* exchange reaction Al(CH3)2Cl(g) + AlH3(g) → AlH(CH3)Cl(g) + AlH2(CH3)(g): ωB97X-D3(BJ) r(Al–C) of the reacting bond in the first reactant 1.94 Å, Al-C Mayer BO (reacting bond, reactant 1) 1.10, Hirshfeld partial charge on the Al atom of the first reactant 0.58 e, r(Al-H) for the reacting bond of reactant 2 1.59 Å, MBO(Al–H) for the reacting bond in the second reactant 0.95, q_Hirshfeld(Al) in reactant 2 0.49 e
* gaseous Al(CH2tBu)Cl2: PBE0-D3(BJ) r(Al-C) between the central atom and the ligand 1.941 Å, r(Al-Cl) between the central atom and the ligand 2.096 Å, intrinsic atomic orbital charge on the central Al 1.03 e, q_Bader(Al), central atom 2.33 e
* product complex of the gas-phase ligand exchange Pt(CH3)3Cp + AlH3 → PtH(CH3)2Cp + AlH2(CH3), singlet: ωB97X-D3(BJ) separation of the aluminum and carbon atoms between which the reaction forms a bond 1.97 Å, Mayer bond index of the Al-C bond that the reaction creates 1.06
* transition state of the gas-phase reaction Al(CH3CH(CH3)O)(CH3)2 + HOSiH2OSiH2OH → Al(OSiH2OSiH2OH)(CH3CH(CH3)O)(CH3) + CH4, singlet path; second reactant: a molecular model of a pair of neighbouring silanols; surface modeled: silica: ωB97X-D3(BJ) breaking Al–C bond length 2.08 Å, Al–C Mayer BO (bond being broken) 0.77, breaking H–O bond length 1.17 Å, H–O Mayer BO (bond being broken) 0.43, distance between the Al and O atoms of the bond being made 1.86 Å, Mayer bond index for the forming Al-O bond 0.65
* an intermediate of the gas-phase ligand exchange Ni(CH2CHCH2)Cp + AlH3 → NiH(CH2CHCH2) + AlH2Cp, singlet, with both the old and the new bonds: ωB97X-D3(BJ) separation of the aluminum and carbon atoms between which the reaction forms a bond 2.11 Å, Mayer bond index of the Al-C bond that the reaction creates 0.82
* intermediate of the gas-phase ligand exchange NiCp2 + AlH3 → NiHCp + AlH2Cp, triplet, with both the old and the new bonds: ωB97X-D3(BJ) separation of the aluminum and carbon atoms between which the reaction forms a bond 2.13 Å, Mayer bond index of the Al-C bond that the reaction creates 0.77
* the reactant complex of the gas-phase ligand exchange IrCp(CO)2 + Al(CH3)3 → Ir(CH3)(CO)2 + Al(CH3)2Cp, singlet: ωB97X-D3(BJ) separation of the aluminum and carbon atoms between which the reaction forms a bond 3.24 Å, Mayer bond index of the Al-C bond that the reaction creates 0.06
* gaseous AlMe3(thf), name: trimethyl(tetrahydrofuran)aluminium: ωB97X-D3(BJ) Al(center)–C(ligand) distance 1.982 Å, d(Al–O) 1.988 Å, smallest angle between two Al–C bonds at the same Al atom 117 °, largest C–Al–C bond angle 118 °, smallest ∠(C–Al–O) 100 °, ∠(C–Al–O)_max 101 °
* gas-phase Al(CH3)2Cl + Al(C2H5)3 ligand-exchange product complex before dissociation into Al(C2H5)(CH3)Cl and Al(C2H5)2(CH3), singlet: ωB97X-D3(BJ) Al-C distance (shorter bond that the reaction breaks) 2.12 Å, Al-C Mayer bond order (shorter bond that the reaction breaks) 0.61, Al-C distance (longer bond that the reaction breaks) 3.82 Å, Al-C Mayer bond order (longer bond that the reaction breaks) 0.00, r(Al–C) for the shorter of the bonds formed in the reaction 1.96 Å, Mayer BO of the shorter Al-C bond created by the reaction 1.07
* the transition state of the gas-phase ligand exchange IrCp(CO)2 + Al(CH3)3 → Ir(CH3)(CO)2 + Al(CH3)2Cp, singlet path, step 1 of 2: ωB97X-D3(BJ) separation of the aluminum and carbon atoms between which the reaction forms a bond 2.48 Å, Mayer bond index of the Al-C bond that the reaction creates 0.28
* transition state of the gas-phase ligand exchange Ru(C2H5)Cp(CO)2 + AlI3 → RuCpI(CO)2 + Al(C2H5)I2, singlet path: ωB97X-D3(BJ) distance between the Al and C atoms of the bond being made 1.96 Å, Mayer bond index for the forming Al-C bond 0.96
* precursor complex in the gas-phase ligand metathesis of Co(CH2CHCH2)(CO)3 with AlCl3 giving CoCl(CO)3 and Al(CH2CHCH2)Cl2, singlet: ωB97X-D3(BJ) separation of the aluminum and carbon atoms between which the reaction forms a bond 2.93 Å, Mayer bond index of the Al-C bond that the reaction creates 0.07
* gas-phase AlH(CH3)2 + SiCl4 ligand-exchange product complex before dissociation into AlH(CH3)Cl and SiCl3CH3, singlet: ωB97X-D3(BJ) aluminum–carbon distance for the bond that the reaction cleaves 3.71 Å, Mayer bond order of the Al–C bond broken in the reaction 0.00, silicon–chlorine distance for the bond that the reaction cleaves 3.79 Å, Mayer bond order of the Si–Cl bond broken in the reaction 0.02, separation of the aluminum and chlorine atoms between which the reaction forms a bond 2.13 Å, Mayer bond index of the Al-Cl bond that the reaction creates 1.06
* TS of the ligand exchange AlH(CH3)2(g) + SiCl4(g) → AlH(CH3)Cl(g) + SiCl3CH3(g), singlet path: ωB97X-D3(BJ) breaking Al–C bond length 2.04 Å, Al–C Mayer BO (bond being broken) 0.70, breaking Si–Cl bond length 2.15 Å, Si–Cl Mayer BO (bond being broken) 0.88, distance between the Al and Cl atoms of the bond being made 2.33 Å, Mayer bond index for the forming Al-Cl bond 0.51
* gaseous AlMe2(Me-amd), Me-amd: N,N'-dimethylacetamidinato: PBE0-D3(BJ) r(Al-C) between the central atom and the ligand 1.963 Å, shortest Al-N distance, centre to ligand 1.939 Å, longest center-to-ligand Al-N distance 1.943 Å, intrinsic atomic orbital charge on the central Al 1.16 e, q_Bader(Al), central atom 2.39 e
* transition state for the gas-phase reaction of Al(CH3)3 with B(OH)(OSiH3)2 to give Al(OB(OSiH3)2)(CH3)2 and CH4, singlet path; second reactant: a molecular model of boron's hydroxyl; surface modeled: silica: ωB97X-D3(BJ) breaking Al–C bond length 2.11 Å, Al–C Mayer BO (bond being broken) 0.72, breaking H–O bond length 1.16 Å, H–O Mayer BO (bond being broken) 0.45, distance between the Al and O atoms of the bond being made 1.92 Å, Mayer bond index for the forming Al-O bond 0.54
* intermediate formed when Al(C2H5)3 undergoes gas-phase ligand exchange with BH3 to yield AlH(C2H5)2 and BH2CH2CH3, singlet, with both the old and the new bonds: ωB97X-D3(BJ) aluminum–carbon distance for the bond that the reaction cleaves 2.21 Å, Mayer bond order of the Al–C bond broken in the reaction 0.40, boron–hydrogen distance for the bond that the reaction cleaves 1.29 Å, Mayer bond order of the B–H bond broken in the reaction 0.54, separation of the aluminum and hydrogen atoms between which the reaction forms a bond 1.75 Å, Mayer bond index of the Al-H bond that the reaction creates 0.42
* gaseous AlMe(acac), name: (acetylacetonato)(methyl)aluminium: ωB97X-D3(BJ) Al(center)–C(ligand) distance 1.966 Å, Al(center)–O(ligand) distance 1.857 Å, C–Al–O angle 108 °, bond angle ∠(O–Al–O) 94 °
* precursor complex in the gas-phase ligand metathesis of AlH(CH3)2 with AlI3 giving AlH(CH3)I and Al(CH3)I2, singlet: ωB97X-D3(BJ) aluminum–carbon distance for the bond that the reaction cleaves 1.94 Å, Mayer bond order of the Al–C bond broken in the reaction 1.16, aluminum–iodine distance for the bond that the reaction cleaves 2.58 Å, Mayer bond order of the Al–I bond broken in the reaction 0.77, separation of the aluminum and iodine atoms between which the reaction forms a bond 2.67 Å, Mayer bond index of the Al-I bond that the reaction creates 0.57
* the transition state of the gas-phase ligand exchange Ir(MeCp)(chd) + AlH3 → IrH(chd) + AlH2(MeCp), singlet path, step 1 of 2; chd: 1,3-cyclohexadiene: ωB97X-D3(BJ) separation of the aluminum and carbon atoms between which the reaction forms a bond 2.41 Å, Mayer bond index of the Al-C bond that the reaction creates 0.38
* gaseous AlMe2(OMe), name: methoxodimethylaluminium: ωB97X-D3(BJ) Al(center)–C(ligand) distance 1.943 Å, d(Al–O) 1.702 Å, bond angle ∠(C–Al–C) 125 °, smallest ∠(C–Al–O) 117 °, ∠(C–Al–O)_max 118 °
* transition state of the gas-phase reaction Al(CH3CH(CH3)O)(CH3)2 + cyclo[OSiH2OSiH2OSiH2] → Al(OSiH2OSiH2OSiH2CH3)(CH3CH(CH3)O)(CH3), singlet path; second reactant: a molecular model of a siloxane ring of three Si; surface modeled: silica: ωB97X-D3(BJ) breaking Al–C bond length 2.13 Å, Al–C Mayer BO (bond being broken) 0.54, breaking Si–O bond length 1.87 Å, Si–O Mayer BO (bond being broken) 0.60, distance between the Al and O atoms of the bond being made 1.80 Å, Mayer bond index for the forming Al-O bond 0.68
* intermediate of the gas-phase ligand exchange Ru(EtCp)(dmpd) + AlH3 → RuH(EtCp) + AlH2(dmpd), singlet, with both the old and the new bonds; dmpd: 2,4-dimethylpentadienyl: ωB97X-D3(BJ) separation of the aluminum and carbon atoms between which the reaction forms a bond 1.97 Å, Mayer bond index of the Al-C bond that the reaction creates 1.06
* gaseous Al(nBu)Cl2⁺, doublet, cation of: butyldichloroaluminium: ωB97X-D3(BJ) Al(center)–C(ligand) distance 2.210 Å, Al(center)–Cl(ligand) distance 2.046 Å, smallest ∠(C–Al–Cl) 107 °, ∠(C–Al–Cl)_max 108 °, bond angle ∠(Cl–Al–Cl) 131 °
* an intermediate of the gas-phase ligand exchange Ir(EtCp)(chd) + AlCl3 → Ir(chd)Cl + Al(EtCp)Cl2, singlet, with both the old and the new bonds; chd: 1,3-cyclohexadiene: ωB97X-D3(BJ) separation of the aluminum and carbon atoms between which the reaction forms a bond 1.98 Å, Mayer bond index of the Al-C bond that the reaction creates 1.04
* gaseous Al(iBu)⁺, doublet, cation of: isobutylaluminium: ωB97X-D3(BJ) Al(center)–C(ligand) distance 2.012 Å
* gaseous Al(Me-amd)(CH3)2, Me-amd: N,N'-dimethylacetamidinate: PBE0-D3(BJ) d(Al-C), central atom to ligand 1.964 Å, shortest Al-N distance from centre to ligand 1.940 Å, d_max(Al-N), central Al to ligand N 1.943 Å, IAO charge on the central Al 1.16 e, QTAIM charge on the central Al atom 2.39 e
* gaseous AlMe(Me-amd)⁻, singlet, anion of: (N,N'-dimethylacetamidinato)(methyl)aluminium: ωB97X-D3(BJ) Al(center)–C(ligand) distance 2.043 Å, Al(center)–N(ligand) distance 2.062 Å, C–Al–N angle 99 °, bond angle ∠(N–Al–N) 64 °
* reactant complex of the gas-phase reaction Al(CH3CH(CH3)O)(CH3)2 + Si(OH)(OSiH3)3 → Al(OSi(OSiH3)3)(CH3CH(CH3)O)(CH3) + CH4, singlet; second reactant: a molecular model of a lone silanol; surface modeled: silica: ωB97X-D3(BJ) aluminum–carbon distance for the bond that the reaction cleaves 1.96 Å, Mayer bond order of the Al–C bond broken in the reaction 1.14, hydrogen–oxygen distance for the bond that the reaction cleaves 0.96 Å, Mayer bond order of the H–O bond broken in the reaction 0.90, separation of the aluminum and oxygen atoms between which the reaction forms a bond 1.96 Å, Mayer bond index of the Al-O bond that the reaction creates 0.48
* gaseous AlMeCl2(NH3): PBE0-D3(BJ) r(Al-C) between the central atom and the ligand 1.943 Å, r(Al-Cl) between the central atom and the ligand 2.137 Å, r(Al-N) between the central atom and the ligand 2.021 Å, intrinsic atomic orbital charge on the central Al 1.03 e, q_Bader(Al), central atom 2.40 e
* Al(CH3)3 + HCOOH → Al(HCOO)(CH3)2 + CH4 protolysis transition state in the gas phase, singlet path: ωB97X-D3(BJ) breaking Al–C bond length 2.10 Å, Al–C Mayer BO (bond being broken) 0.69, breaking H–O bond length 1.16 Å, H–O Mayer BO (bond being broken) 0.55, distance between the Al and O atoms of the bond being made 1.91 Å, Mayer bond index for the forming Al-O bond 0.58
* gaseous AlPhCl⁻, singlet, anion of: chloro(phenyl)aluminium: ωB97X-D3(BJ) Al(center)–C(ligand) distance 2.059 Å, d(Al–Cl) 2.287 Å, C–Al–Cl angle 97 °